Simulation summary

Within GGA-PBE, monoclinic HfTiCl$_8$ (P2, No. 3) (remark: doubtful) is found to have a m$_h$* (harmonic average over directions) of 2.083 m₀.

Within GGA-PBE, hexagonal SiO$_2$ (P6$_2$22, No. 180) (at 4 GPa) (remark: doubtful) is found to have a m$_h$* (harmonic average over directions) of 3.060 m₀.

WSSe (P3m1) (+0.75% uniaxial strain along [11-20]) was studied in PBE+D3(BJ), where its m$_h$* (harmonic average over directions) equals 0.710 m₀.

Within r²SCAN+rVV10, orthorhombic WMoS$_4$ (Pmma, No. 51) (in the WMoSe$_4$ lattice) is found to have a m$_h$* (harmonic average over directions) of 0.751 m₀.

cubic SrTaSbO$_6$ (F$\bar{4}$3m, No. 216) was studied in GGA-PBE (remark: doubtful), where its m$_h$* (harmonic average over directions) equals 1.548 m₀.

Within AM05, SrGa2TiO6 (R32) (remark: doubtful) is found to have a m$_h$* (harmonic average over directions) of 1.885 m₀.

Within TASK, orthorhombic HfSnO$_4$ (Cmmm, No. 65) is found to have a m$_h$* (harmonic average over directions) of 1.777 m₀.

ScGaAl2N4 (P-42m) (+0.75% shear strain between [001] and [100]) was studied in DFT-LDA (remark: doubtful), where its m$_h$* (harmonic average over directions) equals 2.596 m₀.

orthorhombic Al$_3$InSb$_2$As$_2$ (Pmm2, No. 25) was studied in GGA-PBE, where its m$_h$* (harmonic average over directions) equals 0.137 m₀.

orthorhombic Ag$_2$CrO$_4$ (Cmcm, No. 63) was studied in GGA-PBEsol, where its m$_h$* (harmonic average over directions) equals 1.124 m₀.

rhombohedral Al$_2$PAs (R3m, No. 160) (uniaxial strain ∥ [0001]: -1.5%) was studied in DFT-LDA, where its m$_h$* (harmonic average over directions) equals 0.287 m₀, its total energy per atom referenced to zero strain equals 2.150 meV per atom and its uniaxial stress (tension positive) equals -2.166 GPa.

Within GGA-PBE, CdTe (at 4 GPa) is found to have a m$_h$* (harmonic average over directions) of 0.167 m₀. In the lab, CdTe (F-43m) at ambient pressure shows a hole mass of 0.72 m_e.

Within GGA-PBE, tetragonal Sr$_2$ZrTiO$_6$ (P4/mmm, No. 123) (remark: doubtful) is found to have a m$_h$* (harmonic average over directions) of 1.331 m₀.

Within vdW-DF2, rhombohedral double perovskite Ba$_2$BiTaO$_6$ (-2% (0001) biaxial strain) is found to have a m$_h$* (harmonic average over directions) of 0.463 m₀, a total energy per atom referenced to zero strain of 9.057 meV per atom and an average in-plane stress (tensile positive) of -4.225 GPa.

orthorhombic Pb$_2$ZrTiO$_6$ (Imm2, No. 44) was studied in PBEsol+U, where its m$_h$* (harmonic average over directions) equals 0.504 m₀.

Within LAK, monoclinic K$_2$PbGeO$_4$ (C2, No. 5) is found to have a m$_h$* (harmonic average over directions) of 4.499 m₀.